{"compound": "CrI3", "system": "point defect Ti_Cr in a sheet, 1 in 8", "method": "HISS", "ionization potential (IP) [eV]": 6.8}
{"compound": "BiAgSr", "space_group": "P6_3mc, #186", "system": "(11-20) face, 7.3 Å film", "method": "HSE06 hybrid DFT", "ionization potential (IP) [eV]": 4.0}
{"compound": "CuMgP", "space_group": "P6_3mc, #186", "system": "(11-20) face, 7.9 Å film", "method": "r²SCAN+rVV10", "ionization potential (IP) [eV]": 4.3}
{"compound": "CrNaF6", "space_group": "Fm-3m, #225", "system": "(0 0 1) face, 8.1 Å film", "method": "r2SCAN meta-GGA", "ionization potential (IP) [eV]": 8.2}